Computed values

r²SCAN on r²SCAN+rVV10 geometries predicts that a free-standing (001) film of 6 cation layers cut from polar orthorhombic (Pca21) ZrO2 (polar axis c, 1×2 cell, with 2 × (OH⁻ added on the positive face and H⁺ added on the negative face), doped with 1 Ta for Zr and 1 N for O per 53 Å² cell, dopants in the outermost cation layer at the polarization's positive face) (remark: not checked against measurements; includes a lasting rearrangement of the host) has a Ta substitution energy, monoclinic TaON in, monoclinic ZrO₂ out of -0.704 eV per Ta.